crystal; symmetry; system; theory; remark; result
(100) ordered GaP0.75Sb0.25 surface; I-42m; 11.2 Å film; optPBE-vdW; -; ionization energy 4.88 eV
Ag2PdO2; C2/m; -; r²SCAN; -; formation energy from the elements -0.30 eV/atom
TiNb2Mo5; I4/mmm; -; PBEsol; -; density of states within about 0.4 eV of the Fermi energy 0.784 states/eV per atom
(11-20) KScSe2 surface; R3m; 17.7 Å film; HSE06; -; theoretical energy gap 2.44 eV
V2Te; P4/nmm; substitutional S on the Te site, 1 in 8; rVV10; -; substitutional energy -1.63 eV
CaPbSn2O6; P4/mmm; -; r²SCAN; -; atomic volume 13.3 Å3/atom
brucite-type H2CoO2; -; -; rev-vdW-DF2; -; atomic volume 7.7 Å3/atom
(11-20) MoRuIrO6 surface; P3m1; 6.9 Å film; r2SCAN+rVV10; doubtful: it includes the strain energy of another functional's geometry; surface formation energy 1.79 J m-2